pyrochlore Sc<sub>2</sub>Si<sub>2</sub>O<sub>7</sub> was studied in DFT (r2SCAN), where its electron density-of-states effective mass equals 13 m_0, its N<sub>C</sub> (300 K) equals 1.1e+21 cm^-3, its energy separation between the two lowest conduction bands equals 0.00 eV, its hole effective mass m<sub>h</sub>* equals 2.2 m_0, its valence-band density-of-states effective mass equals 10 m_0 and its effective density of states at the valence band edge at 300 K equals 8e+20 cm^-3. Within r²SCAN+rVV10, GdI2 [R3m] is found to have an electron density-of-states effective mass of 21 m_0, a N<sub>C</sub> (300 K) of 2.5e+21 cm^-3, an E(next same-spin CB) − E(lowest CB) of 0.01 eV, an energy distance to the bottom of the conduction band of opposite spin of 0.35 eV, a hole effective mass m<sub>h</sub>* of 0.61 m_0 and a valence-band density-of-states effective mass of 0.38 m_0. Within DFT (r2SCAN), Rb<sub>2</sub>Cr<sub>2</sub>NpS<sub>6</sub> [C2/m] is found to have an electron density-of-states effective mass of 3.1 m_0, a N<sub>C</sub> (300 K) of 1.4e+20 cm^-3, an E(next same-spin CB) − E(lowest CB) of 0.38 eV, a hole effective mass m<sub>h</sub>* of 9.1 m_0, a valence-band density-of-states effective mass of 10 m_0 and an effective density of states at the valence band edge at 300 K of 8.1e+20 cm^-3. Ga<sub>5</sub>As<sub>3</sub>S<sub>3</sub> [Pmm2] was studied in DFT (r2SCAN), where its electron density-of-states effective mass equals 0.17 m_0, its N<sub>C</sub> (300 K) equals 1.7e+18 cm^-3, its energy separation between the two lowest conduction bands equals 0.74 eV, its hole effective mass m<sub>h</sub>* equals 0.29 m_0, its valence-band density-of-states effective mass equals 0.91 m_0 and its effective density of states at the valence band edge at 300 K equals 2.2e+19 cm^-3. Within DFT (r2SCAN), Ba<sub>4</sub>Y<sub>2</sub>Cu<sub>6</sub>O<sub>13</sub> [Fmmm] is found to have an electron density-of-states effective mass of 1.5 m_0, a N<sub>C</sub> (300 K) of 4.4e+19 cm^-3, an E(next same-spin CB) − E(lowest CB) of 0.00 eV, a hole effective mass m<sub>h</sub>* of 0.66 m_0, a valence-band density-of-states effective mass of 2.8 m_0 and an effective density of states at the valence band edge at 300 K of 1.2e+20 cm^-3. Ba<sub>3</sub>TmRu<sub>2</sub>O<sub>9</sub> [P6<sub>3</sub>/mmc] was studied in DFT (r2SCAN), where its electron density-of-states effective mass equals 15 m_0, its N<sub>C</sub> (300 K) equals 1.4e+21 cm^-3, its E(next same-spin CB) − E(lowest CB) equals 0.00 eV, its hole effective mass m<sub>h</sub>* equals 4.2 m_0, its valence-band density-of-states effective mass equals 5.8 m_0 and its effective density of states at the valence band edge at 300 K equals 3.5e+20 cm^-3. Na4GeO3 [Cc] was studied in DFT (r2SCAN), where its electron density-of-states effective mass equals 3.2 m_0, its N<sub>C</sub> (300 K) equals 1.4e+20 cm^-3, its energy separation between the two lowest conduction bands equals 0.76 eV, its hole effective mass m<sub>h</sub>* equals 2.1 m_0, its valence-band density-of-states effective mass equals 2.4 m_0 and its effective density of states at the valence band edge at 300 K equals 9.6e+19 cm^-3. Ba4BiAsI2 [P2/m] was studied in r²SCAN+rVV10, where its electron density-of-states effective mass equals 0.86 m_0, its N<sub>C</sub> (300 K) equals 2e+19 cm^-3, its energy separation between the two lowest conduction bands equals 0.00 eV, its hole effective mass m<sub>h</sub>* equals 1.1 m_0, its valence-band density-of-states effective mass equals 2.2 m_0 and its effective density of states at the valence band edge at 300 K equals 7.9e+19 cm^-3. Ca<sub>4</sub>MnN<sub>4</sub> [P-1] was studied in DFT (r2SCAN), where its electron density-of-states effective mass equals 3.7 m_0, its N<sub>C</sub> (300 K) equals 1.8e+20 cm^-3, its E(next same-spin CB) − E(lowest CB) equals 0.12 eV, its hole effective mass m<sub>h</sub>* equals 21 m_0, its valence-band density-of-states effective mass equals 14 m_0 and its effective density of states at the valence band edge at 300 K equals 1.4e+21 cm^-3. YScO<sub>3</sub> [Pnma] was studied in DFT (r2SCAN), where its electron density-of-states effective mass equals 4.2 m_0, its N<sub>C</sub> (300 K) equals 2.2e+20 cm^-3, its energy separation between the two lowest conduction bands equals 0.00 eV, its hole effective mass m<sub>h</sub>* equals 1.4 m_0, its valence-band density-of-states effective mass equals 1.9 m_0 and its effective density of states at the valence band edge at 300 K equals 6.7e+19 cm^-3. Within r²SCAN+rVV10, Pb<sub>2</sub>Sb<sub>2</sub>Te<sub>5</sub> [P-3m1] is found to have an electron density-of-states effective mass of 0.42 m_0, a N<sub>C</sub> (300 K) of 6.8e+18 cm^-3, an energy separation between the two lowest conduction bands of 0.17 eV, a hole effective mass m<sub>h</sub>* of 0.18 m_0, a valence-band density-of-states effective mass of 0.19 m_0 and an effective density of states at the valence band edge at 300 K of 2e+18 cm^-3. K3AgHf3S8 [R-3m] was studied in DFT (r2SCAN), where its electron density-of-states effective mass equals 2.8 m_0, its N<sub>C</sub> (300 K) equals 1.2e+20 cm^-3, its energy separation between the two lowest conduction bands equals 0.00 eV, its hole effective mass m<sub>h</sub>* equals 0.81 m_0, its valence-band density-of-states effective mass equals 2.3 m_0 and its effective density of states at the valence band edge at 300 K equals 8.9e+19 cm^-3. Y2ScAlS6 [#146] was studied in DFT (r2SCAN), where its electron density-of-states effective mass equals 3.6 m_0, its N<sub>C</sub> (300 K) equals 1.7e+20 cm^-3, its energy separation between the two lowest conduction bands equals 0.32 eV, its hole effective mass m<sub>h</sub>* equals 0.83 m_0, its valence-band density-of-states effective mass equals 0.91 m_0 and its effective density of states at the valence band edge at 300 K equals 2.2e+19 cm^-3. Within DFT (r2SCAN), CaMg<sub>2</sub>Al<sub>6</sub>O<sub>12</sub> [P-6] is found to have an electron density-of-states effective mass of 3.1 m_0, a N<sub>C</sub> (300 K) of 1.4e+20 cm^-3, an energy separation between the two lowest conduction bands of 2.89 eV, a hole effective mass m<sub>h</sub>* of 7.2 m_0, a valence-band density-of-states effective mass of 14 m_0 and an effective density of states at the valence band edge at 300 K of 1.3e+21 cm^-3. Within r²SCAN+rVV10, USnSe<sub>3</sub> [P2<sub>1</sub>/m] is found to have an electron density-of-states effective mass of 6.6 m_0, a N<sub>C</sub> (300 K) of 4.3e+20 cm^-3, an E(next same-spin CB) − E(lowest CB) of 0.00 eV, an energy distance to the bottom of the conduction band of opposite spin of 0.97 eV, a hole effective mass m<sub>h</sub>* of 0.65 m_0 and a valence-band density-of-states effective mass of 0.64 m_0. BaSeF [C2/m] was studied in r²SCAN+rVV10, where its electron density-of-states effective mass equals 3.5 m_0, its N<sub>C</sub> (300 K) equals 1.6e+20 cm^-3, its energy separation between the two lowest conduction bands equals 2.00 eV, its hole effective mass m<sub>h</sub>* equals 2.6 m_0, its valence-band density-of-states effective mass equals 6.7 m_0 and its effective density of states at the valence band edge at 300 K equals 4.4e+20 cm^-3.